Simulation summary

monoclinic Ni3Ga4 in C2/m, monoclinic (shear strain of +3% between the [010] and [100] directions) was studied in DFT-LDA, where its density of states within about 0.2 eV of the Fermi energy equals 0.458 states/eV per atom.